Simulation summary

Within PBE0-D3(BJ)//ωB97X-D3(BJ), gaseous SiH2(OH) (name: dihydrido(hydroxo)silicon) (remark: not checked against measurements) is found to have a first vertical ionization energy of 8.42 eV, an ionization energy (adiabatic) of 7.41 eV, an EA (vertical) of 0.44 eV, an EA_ad of 1.07 eV and a first VDE of the corresponding monoanion of 1.76 eV.

gaseous Rh(CO)(PF3) (name: carbonyl(trifluorophosphine)rhodium) was studied in PBE0-D3(BJ)//ωB97X-D3(BJ) (remark: not checked against measurements), where its first vertical ionization energy equals 8.22 eV, its ionization energy (adiabatic) equals 7.65 eV, its EA (vertical) equals 1.49 eV, its EA_ad equals 2.21 eV and its first VDE of the corresponding monoanion equals 2.78 eV.